Computed values

[DFT (LDA)] CaTiO3 (perovskite, 8 f.u.) with W-for-Ti substitution (×1) and Ca vacancy (×1), lowest-energy config. found, stress = 0, SG P1, pseudocubic a ≤ b ≤ c (remark: not checked against measurements; the perovskite cell's tilts and polarity may come from its cation order): average cation–anion–cation bond angle between linked octahedra = 154.1 deg, maximum deviation of the cell angles from 90° = 1.3 deg
[transition-state theory on HSE06-D3(BJ)//r2SCAN+rVV10] low-cristobalite SiO2(101) with 4.9 single silanol groups per square nanometre, reaction O-Fe(C5H5)* + H2O → O-Fe(OH)* + CpH (co-reactant's ligand exchange; following O-H* + FeCp2 → O-Fe(C5H5)* + CpH; the grafted Fe is bonded to one O and one OH of the surface), cell cross-section 1.63 nm² parallel to the surface (remark: r2SCAN+rVV10 missed its lab check on barriers; the products lie above the transition state): decadic logarithm of the kinetic constant in 1/s for an intermediate crossing the barrier at 300 °C = 6.8, decadic logarithm of the kinetic constant in 1/s for an intermediate crossing the barrier at 400 °C = 7.6
[DFT-r2SCAN] amorphous In-Zn-O with In:Zn = 2:1, O atom (bonded to 1 In and 3 Zn; 3.94 Å from the defect) at interstitial H (charge +1; as a hydroxyl; nearest metals Zn at 2.4 Å, Zn at 2.6 Å, In at 2.7 Å, In at 2.9 Å and In at 2.9 Å) (remark: such values missed their lab check; a learned potential made the glass): ¹⁷O QCC (C_Q) = 1.29 MHz, EFG asymmetry parameter η = 0.47
[HSE06 on r2SCAN+rVV10 geometries] wurtzite ZnO with Cd on 25% of the cation sites, (0001) film at +1% biaxial strain, one quasi-random Zn36Cd12O48 cell, uniform polarization reversal through the layered hexagonal structure (remark: not checked against measurements): barrier height for polarization switching = 217.2 meV per formula unit
[G0W0@ωB97X-D3(BJ)//ωB97X-D3(BJ)] gaseous W(CO)5(N2), name: pentacarbonyl(dinitrogen)tungsten (remark: not checked against measurements): vertical ionization energy from occupied level 1 (counted from the HOMO, degenerate levels as one) = 8.0 eV, vertical ionization energy from occupied level 2 (counted from the HOMO, degenerate levels as one) = 8.2 eV, vertical ionization energy from occupied level 3 (counted from the HOMO, degenerate levels as one) = 14.0 eV, vertical ionization energy from occupied level 4 (counted from the HOMO, degenerate levels as one) = 14.5 eV, vertical ionization energy from occupied level 5 (counted from the HOMO, degenerate levels as one) = 15.2 eV, vertical ionization energy from occupied level 6 (counted from the HOMO, degenerate levels as one) = 15.6 eV
[DFT-r2SCAN] t-phase Hf0.5Zr0.5O2 (P42/nmc) with 3.12% Be (cation-site basis) and 1.56% compensating O vacancies (O-site basis), epitaxially strained to the (001) plane of the polar phase at +2% biaxial strain, in its own lowest-energy orientation, single Zr16Hf15BeO63 SQS (remark: the same calculation in r2SCAN+rVV10 missed its lab check; the tetragonal cell is distorted, and is tetragonal only on average): ΔE relative to the polar Pca2_1 film = -21.4 meV per formula unit
[PBEsol on rescaled r2SCAN geometries] Pt in Fm-3m, vacancy-trapped argon (remark: not checked against measurements; run without spin, though r2SCAN would give the crystal moments; the small cell strains the interstitial, raising its energy): base-10 logarithm of the number of vacancies per host atom needed to bind half of the argon atoms at 100 °C = -83.3, base-10 logarithm of the number of vacancies per host atom needed to bind half of the argon atoms at 400 °C = -45.8, base-10 logarithm of the number of vacancies per host atom needed to bind half of the argon atoms at 800 °C = -28.4
[PBEsol on HSE06 geometries] HfO2 in Pca2_1, pair made of Zr substituting for Hf and Ta substituting for Hf, charge -1, spin 1, about C1 symmetry, nucleus: O with 2 Hf at 2.03 to 2.10 Å and 1 Zr at 2.16 Å, 3.56 Å from the atom with the most spin (remark: the electron may be partly the host's own): isotropic ¹⁷O HFCC = -5.35 MHz, uniaxial hyperfine constant b of the oxygen-17 nucleus (A∥ = a + 2b) = -1.33 MHz, ¹⁷O nuclear quadrupole coupling e²Qq/h = 1.38 MHz, spin density integrated over the atom's Voronoi cell = 0.034 electrons